DFT results

formula  functional  remark  result
glassy (ZrO2)0.81(La2O3)0.19  r2SCAN+rVV10  a learned potential made the glass  ρ 5.753 g/cm³; E-modulus 113 GPa; mean cation coordination number 6.65; average nearest-neighbor bond length 2.258 Å; energy of formation -3.71 eV/atom
a-Zr65Al30Cu5 (at.%)  r2SCAN meta-GGA  a learned potential made the glass  ρ 5.688 g/cm³; ⟨CN⟩ 12.1; average nearest-neighbor bond length 3.072 Å; energy of formation -0.201 eV/atom
amorphous Zr67Ti33 oxide  r2SCAN+rVV10  a learned potential made the glass  ρ 5.027 g/cm³; E-modulus 135 GPa; mean cation coordination number 6.27; average nearest-neighbor bond length 2.077 Å; energy of formation -3.54 eV/atom
a-Zr50Ti21Nb10B19 (at.%)  r2SCAN meta-GGA  a learned potential made the glass  ρ 6.133 g/cm³; average nearest-neighbor bond length 2.944 Å; energy of formation -0.0710 eV/atom